Calculations on Pb2Mn3O8 in C2/m with r²SCAN+U+rVV10 yield a formation energy of -1.72 eV per atom. Calculations on rhombohedral Fe$_{3}$Mg$_{2}$KS$_{7}$ in R3m, No. 160 with r2SCAN yield a formation energy of -0.95 eV per atom. With r2SCAN, we obtain for tetragonal Pt$_{5}$ZrHf$_{2}$Sc$_{2}$ in P4/mmm, No. 123 a formation energy of -1.12 eV per atom. Calculations on hexagonal HgSrO$_{2}$ in P6$_{3}$/mmc, No. 194 with r2SCAN yield a formation energy of -1.79 eV per atom. With r2SCAN, we obtain for tetragonal MoErO$_{4}$ in P4/nmm, No. 129 a formation energy of -2.80 eV per atom. With PBE, we obtain for cubic HgK$_{2}$Cl$_{6}$ in Fm$\bar{3}$m, No. 225 a formation energy of -0.99 eV per atom. With r2SCAN, we obtain for KTl2 in P6/mmm a formation energy of -0.14 eV per atom. Calculations on tetragonal Eu$_{3}$Ca$_{2}$Br$_{4}$F$_{6}$ in I4mm, No. 107 with r²SCAN+rVV10 yield a formation energy of -3.50 eV per atom. Calculations on rhombohedral Ni$_{3}$KTeO$_{8}$ in R$\bar{3}$, No. 148 with r²SCAN+U yield a formation energy of -1.18 eV per atom. With r²SCAN+rVV10, we obtain for wurtzite cadmium sulfide in P6$_{3}$mc, No. 186 a formation energy of -0.79 eV per atom. As measured, CdS (P63mc) has a formation enthalpy of -161.9 kJ/mol, or -0.839 eV/atom (greenockite, 298.15 K). With r²SCAN+U, we obtain for monoclinic VFe$_{3}$O$_{6}$ in Pc, No. 7 a formation energy of -1.90 eV per atom. Calculations on rhombohedral Cu$_{4}$S$_{3}$ in R$\bar{3}$m, No. 166 with r2SCAN yield a formation energy of -0.20 eV per atom. Calculations on tetragonal MnZrSiH in P4/nmm, No. 129 (NM calculation) with PBE yield a formation energy of -0.51 eV per atom. With r2SCAN, we obtain for orthorhombic uranium trioxide (UO$_{3}$) in Cmcm, No. 63 a formation energy of -3.19 eV per atom. Experimentally, UO3 (phase not stated) has a formation enthalpy of -294 kcal/mol (298 K). With r²SCAN+rVV10, we obtain for monoclinic Ti$_{6}$K$_{2}$O$_{12}$S in C2/m, No. 12 a formation energy of -3.09 eV per atom. With r2SCAN, we obtain for Ba2Mn2SnP4 in P-4m2 a formation energy of -0.86 eV per atom. With r2SCAN, we obtain for G-type lanthanum disilicate a formation energy of -3.48 eV per atom. With HSE06, we obtain for cubic rubidium cobalt trichloride (RbCoCl$_{3}$) in Pm$\bar{3}$m, No. 221 a formation energy of -1.53 eV per atom. With PBE, we obtain for TiFeH2 in Cmmm (no spin) a formation energy of -0.28 eV per atom. With r2SCAN, we obtain for cubic Pd$_{2}$Co$_{3}$Fe$_{11}$ in Pm$\bar{3}$m, No. 221 a formation energy of -0.06 eV per atom. Calculations on monoclinic BiSnCd in C2/m, No. 12 with r2SCAN yield a formation energy of 0.05 eV per atom. Calculations on monoclinic tetraphosphorus pentasulfide (P$_{4}$S$_{5}$) in P2$_{1}$/m, No. 11 with r²SCAN+rVV10 yield a formation energy of -0.18 eV per atom. In experiments on P4S5 (P21), the formation enthalpy is -72.8 kcal/mol (298 K). With PBE, we obtain for orthorhombic AlNiB in Cmcm, No. 63 a formation energy of -0.11 eV per atom. Calculations on Heusler InAg$_{2}$Tm with r2SCAN yield a formation energy of -0.40 eV per atom.